First-principles data

layer of atomic H on the Al-terminated Al3Ta(110) surface, 10.0 hydrogen atoms per square nanometer
functional: rev-vdW-DF2
remark: this method missed its lab check on pure metals
mean adsorption energy per H atom (H taken from gaseous ½ H2, negative if exothermic): -0.13 eV

α-quartz SiO2 (P3221), B on Si's site next to interstitial Cu, charge +1, C1 symmetry, local vibrational mode: the 3rd highest of 3, in a phonon gap
functional: r2SCAN meta-GGA
remark: its lab check passed, but had no case like this
harmonic wavenumber: 939 cm-1
harmonic wavenumber (¹⁰B in place of ¹¹B at the defect's B): 946 cm-1

amorphous InGaZnO_x (In/Ga/Zn molar ratio 5/1/6), O atom (bonded to 1 In, 1 Ga and 2 Zn; 2.86 Å from the defect) at interstitial H (charge +1; as a hydroxyl; nearest metals Zn at 2.5 Å, In at 2.5 Å, Ga at 2.6 Å, Zn at 2.7 Å and Zn at 3.0 Å)
functional: r2SCAN meta-GGA
remark: such values missed their lab check; a learned potential made the glass; includes a lasting rearrangement of the glass
quadrupole coupling C_Q of ¹⁷O: -2.06 MHz
field-gradient asymmetry η: 0.22

H₃O⁺-mediated Si–N hydrolysis in the SiN_x cluster model Si(NH₂)₂(OH)-NH₂ in aqueous acid, 3 additional explicit water molecules, 1 M etchant, associative mechanism
functional: r2SCAN-D4/SMD//B3LYP-D4
remark: this method missed its lab check; the change with temperature is unreliable; ωB97M-V's Si-N barriers are far below those from measured etch rates
log10 of the Eyring rate per bond in s⁻¹ (80 °C, 1 mol/L of etchant): 8.0
log10 of the Eyring rate per bond in s⁻¹ (160 °C, 1 mol/L of etchant): 9.1

the Σ3 (111)[1-10] symmetric tilt grain boundary in bcc W, pulled along its normal at 0 K with the lateral lattice held, 30-site bicrystal 4.5 Å across at its narrowest with boundaries 14 Å apart, 520 eV cutoff, strain counted from the clean bicrystal's length
functional: r2SCAN meta-GGA
distance between the W-W neighbours that the load stretches most (at 0% strain): 2.90 Å
radius of the largest void, to the nearest nucleus (at 0% strain): 2.2 Å

L1₁-ordered PtCu, r2SCAN-relaxed structure
functional: HSE06 hybrid DFT
mean Fermi velocity: 10.8 ×10⁵ m/s

CH₄/Mo(110), clean surface, intact molecule, surface coverage 0.89 nm^-2
functional: r2SCAN+rVV10
deformation energy of the surface: 0.03 eV
deformation energy of the adsorbate: 0.01 eV
interaction energy of the deformed adsorbate and surface: -0.22 eV
nonlocal dispersion term of the adsorption energy: -0.15 eV
zero-point energy change on adsorption: 0.01 eV
highest harmonic wavenumber of the adsorbate: 3156 cm-1

clean Cu(111), reaction [C4H9S]* + Hf(OiPr)4 → OiPr* + [C4H9S]Hf(OiPr)3 (Hf(OiPr)4 = tetraisopropoxohafnium) at a full inhibitor layer of butanethiol (bound by BuSH → C4H9S* + ½ H2; 6.1 per nm²), less one molecule per cell,, lateral cell area 1.48 nm², under 10 Pa of gas
functional: transition-state theory on rev-vdW-DF2//r2SCAN+rVV10
remark: not checked against measurements; a higher saddle may lie on the way; a surface atom is drawn up, over an unknown barrier; an inhibitor lifts off the surface, over an unknown barrier; from a constrained structure, not a true saddle; the true top may be higher; with estimated vibrations
log10 of the rate constant of the reaction from the adsorbed state in s⁻¹ (250 °C): -15.3

clean Si(100)-p(2×2) surface with asymmetric dimers, surface Si atom (bonded to 3 Si, and to N of the adsorbate; 0.4 Å below the adsorbate-free surface's top heavy atom; one of 2 alike) beside intact adsorbed SiH2(NMe2)2, surface concentration Γ = 0.85 nm⁻²
functional: HSE06 ΔSCF on r2SCAN+rVV10 geometries
remark: its lab check passed, but had no case like this; partly dissociated, with a bond stretched by over 18%
core-level Si 2p3/2 binding energy (from the vacuum level of the adsorbate-free surface, calibrated to one measured line): 104.99 eV
core-level Si 2p3/2 binding-energy shift (relative to the substrate's own line): 0.69 eV

the gas-phase dissociation Zr(O)H⁻ → ZrO⁻ + H
functional: ωB97M-V//ωB97X-D3(BJ)
remark: not checked against measurements
dissociation energy at 0 K: 2.83 eV

cubic Al (aluminum) (Fm3̄m, #225), P on a lattice site (P_Al), supercell size: 108 sites
functional: r2SCAN meta-GGA
remark: so small an offset may be numerical
displacement of P off the lattice site: 0.04 Å

Hf₀.₅Zr₀.₅O₂:Ga (Pca2₁, 6.25% cation-site substitution, 1.56% of O sites vacant for charge balance), film orientation (111), +2% biaxial strain, Hf₁₅Zr₁₅Ga₂O₆₃ simulation cell, one quasi-random structure
functional: DFT (PBEsol)
remark: not checked against measurements
mean static permittivity (at fixed strain): 27.8
static permittivity normal to the film (at fixed strain): 28.0
mean optical permittivity: 5.25
static permittivity along the long axis a (at fixed strain): 22.0
static permittivity along b (at fixed strain): 29.9
static permittivity along the polar axis c (at fixed strain): 31.5